Computed values

scheelite-type GdVO4 / r2SCAN meta-GGA / ab-plane hole mass 2.5 m_0 / hole effective mass along [001] 7.9 m_0
TbPt2In (P63/mmc) / r2SCAN meta-GGA / bulk modulus K 135 GPa
SrSc4Mg5 (P4/mmm) / r2SCAN meta-GGA / partial DOS of Sr 4d states at EF per eV and Sr atom 1.11 / partial DOS of Sc 3d states at EF per eV and Sc atom 1.30
orthorhombic MgSiN2 (Pna21) / r2SCAN meta-GGA / splitting of the top two valence bands 0.00 eV